Computed values

r²SCAN run on Y4Pt3Cu in Pm finished: C_abs/V of a small sphere in water (400–700 nm) = 19 μm²/μm³, C_abs/V of a small sphere in water (700–1350 nm) = 6.5 μm²/μm³
r²SCAN run on V3MnGa2C2 in P3m1 finished: d ln M/d ln V = 0.91, bulk modulus B = 172 GPa
r2SCAN+rVV10 run on K3Pu2ZrSe6 in C2/m finished: magnitude of the Pu spin magnetic moment with spin-orbit coupling = 4.78 μ_B, magnitude of the Zr spin magnetic moment with spin-orbit coupling = 0.30 μ_B, net spin moment with SOC = 10.68 μB per formula unit
r2SCAN shifted to the HSE06 gap run on Ca2BiGaO6 in P21/c finished: direct absorption onset at α = 1 μm⁻¹ = 2.89 eV, computed absorption onset relative to the band gap = 0.14 eV, direct absorption onset at α = 10 μm⁻¹ = 3.18 eV, direct optical absorption coefficient α at λ = 589 nm = 0.00 per μm, ideal solar conversion efficiency of a 0.5 micron thick PV cell without phonon-assisted absorption = 5.7 %
r2SCAN+rVV10 run on C12H14N2O3S in P-1 finished: electron DOS mass m_de = 6.4 m0, effective density of states for electrons at room temperature = 4.1e+20 cm^-3, energy separation to the next conduction band = 0.12 eV, valence-band hole effective mass = 33 m0, density of states effective mass of holes = 14 m0, valence-band effective DOS at room temperature = 1.3e+21 cm^-3
r²SCAN run on LiSrB9O15 in R3c finished: electron DOS mass m_de = 0.62 m0, effective density of states for electrons at room temperature = 1.2e+19 cm^-3, energy separation to the next conduction band = 1.08 eV, valence-band hole effective mass = 15 m0, density of states effective mass of holes = 17 m0, valence-band effective DOS at room temperature = 1.8e+21 cm^-3
r²SCAN run on KBa2ReO6 in P21/c finished: n(O 2p) per atom summed over filled states = 5.1, centre of gravity of the occupied O 2p states with respect to the top of the valence band = -1.81 eV
r²SCAN run on Ag2V2O7 in C2/m finished: maximum integrated spin magnetization within an atomic sphere = 0.31 μ_B
r²SCAN run on V4Ru5Ge in P4/mmm finished: L* (CIELAB colour) = 81, CIELAB a* (+ red, − green) = 1, yellowness (b*) = -2, chroma in the CIE L*a*b* colour space = 2
r²SCAN run on LaCu4Au8 in I4/mmm (remark: metallic, and in good metals electrons carry most of the heat) finished: B/G = 4.40, speed of longitudinal sound waves = 3.42 km s⁻¹, transverse speed of sound = 1.43 km s⁻¹, average acoustic velocity = 1.62 km s⁻¹, Debye temperature = 187 K, κ_ph,min = 0.53 W m-1 K-1
r2SCAN+U run on silver manganese phosphate (AgMnPO4) in P-1 finished: elastic tensor component C24 = 17.0 GPa, elastic tensor component C25 = -8.3 GPa, elastic tensor component C26 = 6.8 GPa, elastic tensor component C34 = 17.7 GPa, elastic tensor component C35 = -6.9 GPa, elastic tensor component C36 = -1.6 GPa
r²SCAN run on TaNi6Zn in P-6m2 finished: Ta 5d contribution to N(E_F) in states per eV per Ta atom = 0.27, Ni 3d contribution to N(E_F) in states per eV per Ni atom = 0.40, Zn 3d contribution to N(E_F) in states per eV per Zn atom = 0.015
r²SCAN run on Sc4Ir3Pt in R-3m finished: mean atomic volume = 16.9 Å³ per atom
r2SCAN + spin-orbit coupling run on Mg2VO3(PO4) in Cm finished: valence-band spin-splitting energy = 0.00 meV, CB spin splitting = 1 meV
r²SCAN run on BaNi3Si2 in C2/m finished: C_abs/V of a small sphere in water (400–700 nm) = 26 μm²/μm³, C_abs/V of a small sphere in water (700–1350 nm) = 6.2 μm²/μm³
r²SCAN run on Cu4Hf7S16 in R3m finished: effective hole mass parallel to the ab plane = 1.1 m0, m*_h,∥c = 1.4 m0
r²SCAN run on Y7ScO12 in C2/c finished: pressure coefficient of the band gap dE_g/dP = 20.7 meV/GPa, computed V(dE_g/dV) = -3.12 eV, computed volume deformation potential of the minimum direct band gap = -3.26 eV, bulk modulus B = 151 GPa
r²SCAN run on Pd12AlBi3 in P4/mmm finished: computed band gap in the presence of spin-orbit coupling = 0.00 eV
r²SCAN run on BaMgAg2Au in Imm2 finished: spectral width of the indefinite-permittivity range = 0.00 eV, mean imaginary part of the interband dielectric function from 800 to 2500 nm = 40
r²SCAN run on SrCo3Ge2 in P63/mmc finished: interband contribution to ε_2 at 3 eV = 9.5, interband contribution to ε_2 at 5 eV = 6.5
r²SCAN run on CoIr6B3 in P21/m finished: magnetization M = 0.24 Bohr magnetons per atom
r2SCAN+U run on Sr9Ni7O21 in P1 finished: E_hull = 10 meV/atom, theoretical density = 5.49 g/cc
r²SCAN run on NaVO2F2 in P21 finished: electron mass parallel to the b-axis = 1.1 m0
r²SCAN run on Hf3CN2 in Immm finished: density of states at the Fermi energy = 0.25 per eV per atom
HSE run on KCN7 in P21/c finished: computed direct band gap = 4.64 eV, computed band gap in the presence of spin-orbit coupling = 4.62 eV
r2SCAN+rVV10 run on Ga7Se10 in R32 finished: average Bader charge of Ga = 1.02 e, average Bader charge of Se = -0.71 e
r2SCAN+rVV10 run on Rb3ScNp2Te6 in C2/m finished: E_hull = 11 meV/atom, E_coh = 4.06 eV/atom, theoretical density = 5.75 g/cc
r2SCAN+rVV10 run on cubic sodium bismuthide finished: B/G = 1.78, speed of longitudinal sound waves = 3.01 km s⁻¹, transverse speed of sound = 1.70 km s⁻¹, average acoustic velocity = 1.89 km s⁻¹, Debye temperature = 188 K, κ_ph,min = 0.40 W m-1 K-1
r²SCAN run on Zr4Ag3Au in P4mm finished: average Bader charge of Zr = 0.85 e, average Bader charge of Ag = -0.72 e, average Bader charge of Au = -1.24 e
r²SCAN run on BaSrCuSi3 in Fmmm finished: main component V_zz of the EFG tensor at Ba = -5.27 ×10²¹ V/m², η of the EFG at Ba = 0.86, absolute value of eQV_zz/h at the barium nucleus = 30.1 MHz, highest ν_NQR(Ba) = 16.8 MHz, main component V_zz of the EFG tensor at Sr = -2.47 ×10²¹ V/m², η of the EFG at Sr = 0.18
r²SCAN run on PdAgZnGa in F-43m finished: interband contribution to ε_2 at 0.5 eV = 20, interband contribution to ε_2 at 0.75 eV = 5.6, interband contribution to ε_2 at 1 eV = 2.8, interband contribution to ε_2 at 1.25 eV = 1.9, interband contribution to ε_2 at 1.5 eV = 1.9, interband contribution to ε_2 at 2 eV = 3.2
r²SCAN run on Zr3PdPtAuZn3 in P-6 finished: density of states at the Fermi energy = 0.65 per eV per atom